First-principles data

SiH2Cl2 adsorbed on Ni-terminated δ-Ni2Si(100) (axes b < a < c) precovered with 5.7 CO per nm², 1.05 nm² cell
functional: r2SCAN+rVV10//rev-vdW-DF2
remark: the same calculation in rev-vdW-DF2 missed its lab check on clean surfaces; the layer rearranges into a higher form than its reference, and a lower one may exist; an adsorbed state may be short-lived
chemisorption or physisorption energy (negative if bound): -1.59 eV

adsorbed H2O on chd-precovered (1.9 nm⁻²) Ru(0001), 1.59 nm² cell, chd: 1,3-cyclohexadiene
functional: rev-vdW-DF2
remark: this method missed its lab check on clean surfaces
chemisorption or physisorption energy (negative if bound): -0.52 eV

adsorbed N2H4 on Mo(110) with preadsorbed C6H6 at 1.1 per nm², slab cell with a surface area of 1.75 nm²
functional: r2SCAN+rVV10//rev-vdW-DF2
remark: the same calculation in rev-vdW-DF2 missed its lab check on clean surfaces
chemisorption or physisorption energy (negative if bound): -1.62 eV

Cl(ads) on tetragonal WSi2(112) with Si termination and 18.5 W(ads) per nm² already present, slab cell with a surface area of 1.24 nm²
functional: r2SCAN+rVV10//rev-vdW-DF2
remark: the same calculation in rev-vdW-DF2 missed its lab check on clean surfaces; the layer is metastable
chemisorption or physisorption energy (negative if bound): -5.31 eV
change in adsorption energy relative to the clean surface (positive = weaker binding): -1.38 eV

AlMe2(OiPr) adsorbed on GaN(0001), with OH on three in four of the top Ga atoms and H2O on the rest, coverage 0.95 per nm², intact
functional: rev-vdW-DF2//r2SCAN+rVV10
remark: not checked against measurements; the slab has an unscreened polarization field; counts from the monomer, though the vapour can be largely dimers; the surface is metastable, as it has a lower form; at best metastable, as a reacted form is lower in r2SCAN+rVV10
E_slab+ads − E_slab − E_ads,free: -1.87 eV

Co(CH2CHCH2)(CO)3 on Si-terminated CoSi2(111) with 2.7 preadsorbed N(CH3)2 per nm², slab cell with a surface area of 1.49 nm²
functional: optB88-vdW//rev-vdW-DF2
remark: the same calculation in rev-vdW-DF2 missed its lab check on clean surfaces
chemisorption or physisorption energy (negative if bound): -0.93 eV
change in adsorption energy relative to the clean surface (positive = weaker binding): -0.24 eV

SiH2(NEt2)2 adsorbed on Ge(100)-(2×1), with one OH and one H on each dimer, and every OH on the same side of the row, molecularly adsorbed at 0.39 per nm²
functional: r2SCAN+rVV10
remark: not checked against measurements; at best metastable, as a reacted form is lower in r2SCAN+rVV10
E_slab+ads − E_slab − E_ads,free: -0.85 eV

SiHCl3* on Ni/Si-terminated NiSi(111) bearing 1.3 pre-adsorbed N,N′-diisopropylacetamidinate (iPr-amd) ligands per nm², 1.54 nm² cell, iPr-amd: N,N'-diisopropylacetamidinate
functional: RPBE//rev-vdW-DF2
remark: the same calculation in rev-vdW-DF2 missed its lab check on clean surfaces
chemisorption or physisorption energy (negative if bound): 0.47 eV

HCl adsorbed on silicon-terminated NiSi2(111) after deposition of 10.4 at./nm² of silicon, slab cell with a surface area of 1.15 nm²
functional: optB88-vdW//rev-vdW-DF2
remark: the same calculation in rev-vdW-DF2 missed its lab check on clean surfaces
chemisorption or physisorption energy (negative if bound): -0.45 eV
change in adsorption energy relative to the clean surface (positive = weaker binding): -0.22 eV

SiMe4 adsorbed on a free monolayer of WSe2, molecularly adsorbed at 0.66 per nm²
functional: ωB97M-V//r2SCAN+rVV10
remark: not checked against measurements
E_slab+ads − E_slab − E_ads,free: -0.43 eV

(CH3)2NNH2 adsorbed on Ir(111) precovered with 2.9 CH2CHCH2 per nm², 1.03 nm² cell
functional: optB88-vdW//rev-vdW-DF2
remark: the same calculation in rev-vdW-DF2 missed its lab check on clean surfaces
chemisorption or physisorption energy (negative if bound): -1.06 eV
change in adsorption energy relative to the clean surface (positive = weaker binding): 0.77 eV

Ni(CO)4/NiAl(110) adsorption system (Al/Ni-terminated, 4.3 CO/nm² preadsorbed), slab cell with a surface area of 0.94 nm²
functional: RPBE//rev-vdW-DF2
remark: the same calculation in rev-vdW-DF2 missed its lab check on clean surfaces; an adsorbed state may be short-lived; it may split as it lands
chemisorption or physisorption energy (negative if bound): 0.41 eV
change in adsorption energy relative to the clean surface (positive = weaker binding): 0.81 eV